Compound	Case	Functional	Remark	¹⁷O quadrupolar coupling constant C_Q [MHz]	Electric-field-gradient (EFG) asymmetry η
amorphous InGaZnO4	O atom (bonded to 1 In, 1 Ga and 1 Zn; 1.70 Å from the defect) at interstitial H (charge +1; as a hydroxyl; nearest metals Ga at 2.4 Å, Ga at 2.5 Å, In at 2.5 Å, In at 2.6 Å and Zn at 3.3 Å)	r2SCAN	such values missed their lab check; a learned potential made the glass; the sign means little, as η is near 1	-4.04	0.96